Computed values

Q: What does HSE06 give for Si2Se in P21212?
A: The calculated band gap is 0.62 eV.